Calculated properties

Crystal; Space group; Method; Result
In2USnCl8; P-1; r2SCAN+rVV10; "average Bader charge of In 0.80 e; average Bader charge of U 2.38 e; average Bader charge of Sn 1.36 e; average Bader charge of Cl -0.67 e"
Sc6Ni2Al; Immm, #71; DFT (r2SCAN); "average Bader charge of Sc 1.12 e; average Bader charge of Ni -2.18 e; average Bader charge of Al -2.37 e"
durangite (NaAl(AsO4)F); -; DFT (r2SCAN); "average Bader charge of Na 0.90 e; average Bader charge of Al 2.63 e; average Bader charge of As 2.88 e; average Bader charge of O -1.37 e; average Bader charge of F -0.91 e"
Sc2Fe; C2/m; DFT (r2SCAN); "average Bader charge of Sc 1.06 e; average Bader charge of Fe -2.12 e"
YTiAs; I4/mmm, #139; DFT (r2SCAN); "average Bader charge of Y 1.46 e; average Bader charge of Ti 0.65 e; average Bader charge of As -2.11 e"
NiPt3Si4; P21/m, #11; DFT (r2SCAN); "average Bader charge of Ni -0.23 e; average Bader charge of Pt -1.26 e; average Bader charge of Si 1.00 e"
LaRhPdSb2; P4/nmm, #129; DFT (r2SCAN); "average Bader charge of La 1.60 e; average Bader charge of Rh -0.92 e; average Bader charge of Pd -0.61 e; average Bader charge of Sb -0.03 e"
WO2IBr; Cc, #9; r2SCAN+rVV10; "average Bader charge of W 2.71 e; average Bader charge of O -1.06 e; average Bader charge of I -0.19 e; average Bader charge of Br -0.40 e"
Mo3Ru; Pm-3n, #223; DFT (r2SCAN); "average Bader charge of Mo 0.34 e; average Bader charge of Ru -1.01 e"
La3Zn4Sn4; Immm, #71; DFT (r2SCAN); "average Bader charge of La 1.43 e; average Bader charge of Zn -0.27 e; average Bader charge of Sn -0.81 e"
CaScNi4; F-43m; DFT (r2SCAN); "average Bader charge of Ca 1.22 e; average Bader charge of Sc 1.49 e; average Bader charge of Ni -0.68 e"
Ba2Au4SnGe3; P-4m2; DFT (r2SCAN); "average Bader charge of Ba 1.32 e; average Bader charge of Au -0.81 e; average Bader charge of Sn 0.38 e; average Bader charge of Ge 0.07 e"
SrHgF6; R-3m, #166; DFT (r2SCAN); "average Bader charge of Sr 1.78 e; average Bader charge of Hg 1.79 e; average Bader charge of F -0.60 e"
C14H10O4; P2/c; r2SCAN+rVV10; "average Bader charge of C 0.22 e; average Bader charge of H 0.19 e; average Bader charge of O -1.24 e"
La4Mn5Si4O22; C2/m, #12; r2SCAN+U; "average Bader charge of La 2.26 e; average Bader charge of Mn 1.85 e; average Bader charge of Si 3.32 e; average Bader charge of O -1.44 e"
YNiP; P63/mmc; DFT (r2SCAN); "average Bader charge of Y 1.76 e; average Bader charge of Ni -0.49 e; average Bader charge of P -1.27 e"